Calculated properties

| formula | space group | functional | bulk modulus [GPa] |
|---|---|---|---|
| CrIr₃ | P6₃/mmc | PBE | 314 |